Task: estimate the DFT-r2SCAN result for an O atom (bonded to 2 In and 1 Ga; 3.00 Å from the defect) at an O vacancy (charge 0; the missing O was bonded to 1 In and 1 Ga; nearest metals In at 1.6 Å, Ga at 1.6 Å, In at 3.2 Å, Zn at 3.6 Å and Ga at 3.8 Å) in amorphous InGaZnO4 of low density (4.75 g/cm³) (remark: such values missed their lab check; a learned potential made the glass).
Answer: ¹⁷O C_Q -4.34 MHz and EFG tensor asymmetry 0.86